First-principles data

Calculations on SiGe (F-43m) with Se on 6.25% of the Ge sites (1.5×10²¹ cm⁻³) (ordered alloy, periodic array of neutral dopants, at the undoped r2SCAN lattice, no spin-orbit coupling) with TASK on r2SCAN geometries (remark: not checked against measurements; its carriers are neither clearly free nor bound) yield an energy of the conduction valley at L relative to the band edge (undoped host) of 0.541 eV. With HSE06 on r2SCAN geometries, we obtain for SiGe (F-43m) at a substitutional Mn doping level of 7.3×10²⁰ cm⁻³ (Ge-site dopant fraction x = 3.12%) (ordered alloy, periodic array of neutral dopants, at the undoped r2SCAN lattice, no spin-orbit coupling) (remark: not checked against measurements) an energy of the conduction valley at L relative to the band edge (undoped host) of 0.427 eV and a change on doping in the energy of the conduction valley at L relative to the band edge of 0.045 eV. Calculations on AlSb (F-43m) with 6.25% of the Al atoms replaced by Mg (1.1×10²¹ cm⁻³) (periodic array of neutral dopants, at the undoped r2SCAN+rVV10 lattice, no spin-orbit coupling) with HSE06 on r2SCAN geometries (remark: not checked against measurements) yield an energy of the conduction valley at L relative to the band edge (undoped host) of 0.191 eV, a change on doping in the energy of the conduction valley at L relative to the band edge of 0.063 eV, an energy of the conduction valley at Γ relative to the band edge (undoped host) of 0.524 eV and a change on doping in the energy of the conduction valley at Γ relative to the band edge of 0.100 eV. Calculations on ZnTe (F-43m) at a substitutional Na doping level of 2.8×10²⁰ cm⁻³ (Zn-site dopant fraction x = 1.56%) (periodic array of neutral dopants, at the undoped r2SCAN+rVV10 lattice, no spin-orbit coupling) with r2SCAN (remark: not checked against measurements) yield an energy of the conduction valley at L relative to the band edge (undoped host) of 0.355 eV and a change on doping in the energy of the conduction valley at L relative to the band edge of -0.002 eV. With LAK on r2SCAN geometries, we obtain for GaAs (F-43m) with 6.25% of the Ga atoms replaced by Tl (1.4×10²¹ cm⁻³) (periodic array of neutral dopants, at the undoped r2SCAN lattice, no spin-orbit coupling) (remark: not checked against measurements) an energy of the conduction valley at L relative to the band edge (undoped host) of 0.276 eV and a change on doping in the energy of the conduction valley at L relative to the band edge of 0.011 eV. Calculations on SiGe (F-43m) with Be on 3.12% of the Ge sites (7.3×10²⁰ cm⁻³) (ordered alloy, periodic array of neutral dopants, at the undoped r2SCAN lattice, no spin-orbit coupling) with TASK on r2SCAN geometries (remark: not checked against measurements) yield an energy of the conduction valley at L relative to the band edge (undoped host) of 0.541 eV and a change on doping in the energy of the conduction valley at L relative to the band edge of 0.017 eV. With r2SCAN, we obtain for SiGe (F-43m) with Cd on 6.25% of the Si sites (1.5×10²¹ cm⁻³) (ordered alloy, periodic array of neutral dopants, at the undoped r2SCAN lattice, no spin-orbit coupling) (remark: not checked against measurements) an energy of the conduction valley at L relative to the band edge (undoped host) of 0.421 eV. With r2SCAN, we obtain for GaAs (F-43m) with Sb on 1.56% of the As sites (3.4×10²⁰ cm⁻³) (periodic array of neutral dopants, at the undoped r2SCAN lattice, no spin-orbit coupling) (remark: not checked against measurements) an energy of the conduction valley at L relative to the band edge (undoped host) of 0.410 eV and a change on doping in the energy of the conduction valley at L relative to the band edge of -0.011 eV. With LAK on r2SCAN geometries, we obtain for GaSb (F-43m) at a substitutional O doping level of 2.7×10²⁰ cm⁻³ (Sb-site dopant fraction x = 1.56%) (periodic array of neutral dopants, at the undoped r2SCAN+rVV10 lattice, site symmetry 3m, no spin-orbit coupling) (remark: not checked against measurements; another form is close in energy, and other methods may prefer it) an energy of the conduction valley at L relative to the band edge (undoped host) of 0.129 eV and an energy of the conduction valley at 0.81 of the way from Γ to X relative to the band edge (undoped host) of 0.464 eV. With LAK on r2SCAN geometries, we obtain for SiGe (F-43m) at a substitutional S doping level of 3.7×10²⁰ cm⁻³ (Si-site dopant fraction x = 1.56%) (ordered alloy, periodic array of neutral dopants, at the undoped r2SCAN lattice, site symmetry -43m, no spin-orbit coupling) (remark: not checked against measurements; another form is close in energy, and other methods may prefer it; its carriers are neither clearly free nor bound) an energy of the conduction valley at L relative to the band edge (undoped host) of 0.451 eV.